clean GaAs(001)-c(4×4)β, strained by +3.0% in its plane, neutral Al atom on Ga's site, 1.35 nm² cell by r2SCAN+rVV10 (remark: this method missed its lab check) -> segregation energy, atomic layer 9 → atomic layer 3 (negative values favor segregation) 0.02 eV, subsurface segregation energy from the ninth to the fifth atomic plane (negative if favourable) -0.01 eV, segregation energy from the ninth to the seventh atomic layer (negative if favourable) 0.00 eV